First-principles data

indium gallium oxide (amorphous, 1 In per 1 Ga), O atom (bonded to 2 In and 1 Ga; 3.38 Å from the defect) at an O vacancy holding one H (charge -1; as H on metal; the missing O was bonded to 2 In and 1 Ga; nearest metals In at 1.8 Å, In at 2.1 Å, Ga at 2.1 Å, In at 3.7 Å and Ga at 3.7 Å) by DFT-r2SCAN (remark: such values missed their lab check; a learned potential made the glass; metals trap two of the electrons, and in HSE06 such forms are almost never as stable as charge +1) -> oxygen-17 quadrupolar coupling C_Q 4.53 MHz, asymmetry parameter of the nuclear quadrupole interaction 0.40
a-In–Ga–Zn–O with cation ratio In:Ga:Zn = 5:1:6, O atom (bonded to 2 In and 2 Zn; 3.37 Å from the defect) at interstitial H (charge -1; as a hydroxyl; nearest metals Zn at 2.3 Å, Zn at 2.4 Å, In at 2.7 Å, In at 2.7 Å and In at 3.1 Å) by LAK on r2SCAN geometries (remark: such values missed their lab check; a learned potential made the glass; metals trap two of the electrons, and in HSE06 such forms are almost never as stable as charge +1; includes a lasting rearrangement of the glass) -> oxygen-17 quadrupolar coupling C_Q -1.46 MHz
amorphous In-Ga-Zn oxide (In:Ga:Zn = 1:1:4), O atom (bonded to 1 Ga and 3 Zn; 3.56 Å from the defect) at an O vacancy (charge +2; the missing O was bonded to 1 Ga and 3 Zn; nearest metals Zn at 1.8 Å, Zn at 2.3 Å, Zn at 2.3 Å, Ga at 2.3 Å and Ga at 3.2 Å) by DFT-r2SCAN (remark: such values missed their lab check; a learned potential made the glass; includes a lasting rearrangement of the glass) -> oxygen-17 quadrupolar coupling C_Q -3.75 MHz, asymmetry parameter of the nuclear quadrupole interaction 0.54
amorphous InGaZnO4 (cooled at 270 K/ps), O atom (bonded to 1 In and 2 Ga; 3.28 Å from the defect) at interstitial H (charge +1; as a hydroxyl; nearest metals Ga at 2.3 Å, Zn at 2.5 Å, Zn at 2.7 Å, In at 2.8 Å and In at 3.5 Å) by HSE06 on r2SCAN geometries (remark: such values missed their lab check; a learned potential made the glass; includes a lasting rearrangement of the glass) -> oxygen-17 quadrupolar coupling C_Q 4.63 MHz
a-In–Ga–Zn–O with cation ratio In:Ga:Zn = 1:3:6, O atom (bonded to 1 In and 3 Zn; 3.09 Å from the defect) at an O vacancy (charge 0; the missing O was bonded to 1 Ga and 3 Zn; nearest metals Zn at 1.4 Å, Zn at 1.6 Å, Zn at 2.0 Å, Ga at 2.5 Å and Zn at 2.9 Å) by HSE06 on r2SCAN geometries (remark: such values missed their lab check; a learned potential made the glass) -> oxygen-17 quadrupolar coupling C_Q 2.09 MHz
indium gallium oxide (amorphous, 3 In per 1 Ga), O atom (bonded to 4 In at 2.13 to 2.59 Å), pristine structure from quench run 1 by LAK on r2SCAN geometries (remark: such values missed their lab check; a learned potential made the glass) -> oxygen-17 quadrupolar coupling C_Q 3.66 MHz
amorphous In-Ga-Zn oxide (In:Ga:Zn = 1:4:1), O atom (bonded to 1 In and 3 Ga; to 1 In and 2 Ga without the defect; 2.75 Å from the defect) at interstitial H (charge -1; as a hydroxyl; nearest metals Ga at 2.4 Å, Ga at 2.4 Å, Ga at 2.5 Å, In at 2.7 Å and In at 2.9 Å) by LAK on r2SCAN geometries (remark: such values missed their lab check; a learned potential made the glass; metals trap two of the electrons, and in HSE06 such forms are almost never as stable as charge +1; includes a lasting rearrangement of the glass) -> oxygen-17 quadrupolar coupling C_Q 2.96 MHz
gallium zinc oxide (amorphous, 1 Ga per 2 Zn), O atom (bonded to 4 Zn; 3.62 Å from the defect) at interstitial H (charge -1; as H on metal; nearest metals Zn at 1.6 Å, Zn at 1.7 Å, Zn at 2.9 Å, Ga at 3.0 Å and Zn at 3.2 Å) by DFT-r2SCAN (remark: such values missed their lab check; a learned potential made the glass; usually not the lowest form at this charge) -> oxygen-17 quadrupolar coupling C_Q 1.47 MHz, asymmetry parameter of the nuclear quadrupole interaction 0.66
amorphous In-Ga-Zn oxide (In:Ga:Zn = 2:1:2), O atom (bonded to 3 In and 1 Zn at 1.93 to 2.41 Å), defect-free, quenched sample 2 by DFT-r2SCAN (remark: such values missed their lab check; a learned potential made the glass) -> oxygen-17 quadrupolar coupling C_Q 3.68 MHz, asymmetry parameter of the nuclear quadrupole interaction 0.53
a-In–Ga–Zn–O with cation ratio In:Ga:Zn = 3:1:2, O atom (bonded to 2 In and 2 Zn; 3.76 Å from the defect) at interstitial H (charge +1; as a hydroxyl; nearest metals In at 2.6 Å, In at 2.7 Å, Ga at 2.9 Å, In at 3.0 Å and Ga at 3.1 Å) by DFT-r2SCAN (remark: such values missed their lab check; a learned potential made the glass) -> oxygen-17 quadrupolar coupling C_Q -1.20 MHz, asymmetry parameter of the nuclear quadrupole interaction 0.66
amorphous In-Ga-Zn oxide (In:Ga:Zn = 1:1:2), O atom (bonded to 1 In and 3 Zn; 3.57 Å from the defect) at an O vacancy (charge +2; the missing O was bonded to 1 In, 1 Ga and 2 Zn; nearest metals Zn at 1.7 Å, In at 2.3 Å, Ga at 2.5 Å, Zn at 3.1 Å and Zn at 3.3 Å) by DFT-r2SCAN (remark: such values missed their lab check; a learned potential made the glass; includes a lasting rearrangement of the glass) -> oxygen-17 quadrupolar coupling C_Q -1.73 MHz, asymmetry parameter of the nuclear quadrupole interaction 0.56
a-In–Ga–Zn–O with cation ratio In:Ga:Zn = 4:1:1, O atom (bonded to 3 In and 1 Ga; 2.73 Å from the defect) at an O vacancy holding two H (charge 0; as two H on metals; the missing O was bonded to 2 In, 1 Ga and 1 Zn; nearest metals Ga at 2.0 Å, In at 2.4 Å, Zn at 2.4 Å, In at 2.5 Å and In at 3.2 Å) by LAK on r2SCAN geometries (remark: such values missed their lab check; a learned potential made the glass) -> oxygen-17 quadrupolar coupling C_Q -1.76 MHz
a-In–Ga–Zn–O with cation ratio In:Ga:Zn = 4:2:3, O atom (bonded to 4 In; 3.01 Å from the defect) at interstitial H (charge +1; as a hydroxyl; nearest metals Zn at 2.3 Å, Zn at 2.6 Å, Zn at 2.7 Å, In at 2.8 Å and In at 2.8 Å) by LAK on r2SCAN geometries (remark: such values missed their lab check; a learned potential made the glass) -> oxygen-17 quadrupolar coupling C_Q 1.75 MHz
amorphous In-Ga-Zn oxide (In:Ga:Zn = 2:1:1), O atom (bonded to 3 In and 1 Zn at 2.03 to 2.27 Å), defect-free, quenched sample 6 by DFT-r2SCAN (remark: such values missed their lab check; a learned potential made the glass) -> oxygen-17 quadrupolar coupling C_Q -3.41 MHz, asymmetry parameter of the nuclear quadrupole interaction 0.51
indium zinc oxide (amorphous, 1 In per 3 Zn), O atom (bonded to 1 In and 3 Zn; 2.87 Å from the defect) at an O vacancy (charge 0; the missing O was bonded to 1 In and 3 Zn; nearest metals In at 1.7 Å, Zn at 1.8 Å, Zn at 1.9 Å, Zn at 2.3 Å and Zn at 3.4 Å) by LAK on r2SCAN geometries (remark: such values missed their lab check; a learned potential made the glass) -> oxygen-17 quadrupolar coupling C_Q -2.18 MHz
amorphous In-Ga-Zn oxide (In:Ga:Zn = 10:1:1), O atom (bonded to 4 In; 2.68 Å from the defect) at an O vacancy (charge +2; the missing O was bonded to 4 In; nearest metals In at 2.3 Å, In at 2.4 Å, In at 2.4 Å, In at 2.8 Å and In at 3.4 Å) by DFT-r2SCAN (remark: such values missed their lab check; a learned potential made the glass; the sign means little, as η is near 1) -> oxygen-17 quadrupolar coupling C_Q -2.17 MHz, asymmetry parameter of the nuclear quadrupole interaction 0.97
a-In–Ga–Zn–O with cation ratio In:Ga:Zn = 1:2:1, O atom (bonded to 2 In, 1 Ga and 1 Zn; 3.56 Å from the defect) at interstitial H (charge -1; as H on metal; nearest metals Zn at 1.5 Å, Ga at 2.1 Å, In at 3.3 Å, Zn at 3.4 Å and Ga at 3.5 Å) by LAK on r2SCAN geometries (remark: such values missed their lab check; a learned potential made the glass; usually not the lowest form at this charge; includes a lasting rearrangement of the glass; the sign means little, as η is near 1) -> oxygen-17 quadrupolar coupling C_Q -2.88 MHz
indium zinc oxide (amorphous, 1 In per 5 Zn), O atom (bonded to 1 In and 3 Zn; 3.44 Å from the defect) at an O vacancy (charge 0; the missing O was bonded to 1 In and 4 Zn; nearest metals Zn at 1.7 Å, Zn at 1.7 Å, In at 2.3 Å, Zn at 2.3 Å and Zn at 2.4 Å) by LAK on r2SCAN geometries (remark: such values missed their lab check; a learned potential made the glass; it may ionize in a larger cell) -> oxygen-17 quadrupolar coupling C_Q 1.38 MHz
indium gallium oxide (amorphous, 1 In per 5 Ga), O atom (bonded to 1 In and 2 Ga; to 2 In and 2 Ga without the defect; 2.67 Å from the defect) at interstitial H (charge -1; as a hydroxyl; nearest metals Ga at 2.3 Å, Ga at 2.4 Å, In at 2.6 Å, Ga at 2.8 Å and Ga at 3.0 Å) by HSE06 on r2SCAN geometries (remark: such values missed their lab check; a learned potential made the glass; metals trap two of the electrons, and in HSE06 such forms are almost never as stable as charge +1) -> oxygen-17 quadrupolar coupling C_Q 4.94 MHz
a-In–Ga–Zn–O with cation ratio In:Ga:Zn = 2:3:1, O atom (bonded to 1 In and 2 Ga; 2.45 Å from the defect) at interstitial H (charge -1; as H on metal; nearest metals Zn at 1.6 Å, Ga at 1.9 Å, Zn at 2.3 Å, Ga at 2.8 Å and Ga at 3.0 Å) by HSE06 on r2SCAN geometries (remark: such values missed their lab check; a learned potential made the glass; usually not the lowest form at this charge) -> oxygen-17 quadrupolar coupling C_Q 5.73 MHz
amorphous Ga2O3 (a-Ga2O3), O atom (bonded to 3 Ga; 2.89 Å from the defect) at an O vacancy (charge 0; the missing O was bonded to 3 Ga; nearest metals Ga at 1.5 Å, Ga at 1.6 Å, Ga at 2.5 Å, Ga at 3.3 Å and Ga at 3.3 Å) by LAK on r2SCAN geometries (remark: such values missed their lab check; a learned potential made the glass) -> oxygen-17 quadrupolar coupling C_Q 4.76 MHz
gallium zinc oxide (amorphous, 1 Ga per 5 Zn), O atom (bonded to 1 Ga and 2 Zn; 3.29 Å from the defect) at an O vacancy holding two H (charge +2; as one H on metal and a hydroxyl; the missing O was bonded to 4 Zn; nearest metals Zn at 2.1 Å, Zn at 2.2 Å, Zn at 2.3 Å, Zn at 2.8 Å and Zn at 3.7 Å) by LAK on r2SCAN geometries (remark: such values missed their lab check; a learned potential made the glass) -> oxygen-17 quadrupolar coupling C_Q 5.49 MHz
a-In–Ga–Zn–O with cation ratio In:Ga:Zn = 1:3:2, O atom (bonded to 2 Ga and 1 Zn; 3.07 Å from the defect) at an O vacancy (charge 0; the missing O was bonded to 1 In and 3 Ga; nearest metals Ga at 1.4 Å, Ga at 1.5 Å, Ga at 2.4 Å, In at 2.4 Å and Ga at 3.2 Å) by HSE06 on r2SCAN geometries (remark: such values missed their lab check; a learned potential made the glass; the sign means little, as η is near 1) -> oxygen-17 quadrupolar coupling C_Q 4.40 MHz
a-In–Ga–Zn–O with cation ratio In:Ga:Zn = 5:1:3, O atom (bonded to 3 In and 1 Zn; 3.26 Å from the defect) at an O vacancy (charge 0; the missing O was bonded to 2 In and 2 Zn; nearest metals In at 1.4 Å, Zn at 1.8 Å, Zn at 2.6 Å, In at 2.6 Å and Zn at 3.1 Å) by HSE06 on r2SCAN geometries (remark: such values missed their lab check; a learned potential made the glass; the sign means little, as η is near 1) -> oxygen-17 quadrupolar coupling C_Q 2.06 MHz